DFT results

r2SCAN run on Al₇Cu₄Co [Cmm2, #35], under 4 GPa finished: calculated band gap Eg = 0.00 eV
HSE06 run on In₂AuPt₃Ce₄ [Amm2, #38] finished: calculated band gap Eg = 0.00 eV
HSE06 run on FeCuCl₃Br [P1, #1] (remark: doubtful) finished: direction-averaged hole mass mh (harmonic mean) = 7.574 m_e
r2SCAN run on CdAl₂Mg₂S₆ [C2/m, #12] finished: calculated Eg^dir = 2.308 eV
M06 run on PbIrNb [F4̄3m, #216] finished: calculated Eg^dir = 2.365 eV
SevenNet-0 (machine-learned potential) run on Cd₂AgCe [Pm3̄m, #221] finished: Hill shear modulus = 11.91 GPa, aggregate Young's modulus Y (VRH) = 33.31 GPa, maximum phonon frequency at Γ (simulation cell) = 132.9 cm-1, energy per atom referenced to the Fm3̄m atomic arrangement = 16.50 meV/atom, Poisson's ratio (Voigt–Reuss–Hill average) = 0.398
HSE06 run on Cu₂Ni₄Co [C2/m, #12] (remark: doubtful: the cell isn't fully relaxed) finished: magnetic moment per atom = 0.74 μB/atom
r2SCAN run on CdNaPS₄ [I4̄, #82] finished: calculated Eg^dir = 3.633 eV